First-principles data

formula & space group & case & theory & D(E) averaged from about 0.2 eV below to about 0.2 eV above E$_F$ [states/eV per atom] \\
\hline
B2 cobalt aluminide & - & (110) facet, 8.0 Å slab & GGA-PBEsol & 0.715 \\
ZrTiSi$_2$ & No. 26 & (010) facet, 15.4 Å slab & PW91 & 0.633 \\